## MnZnSb (P21/m)
r²SCAN results
volume: 19 Å³ per atom

## Sr2MnZrO6 (Fm-3m)
r2SCANh results
volume: 12 Å³ per atom